Calculated properties

LaLuY2O6 [P3m1] by PBE => direction-averaged hole mass mh (harmonic mean) 1.216 m₀